Within DFT (r2SCAN), a neutral vacant indium site in hexagonal La3IrIn5 (P-62m) (In-rich conditions) is found to have a defect formation enthalpy ΔHf of 1.55 eV.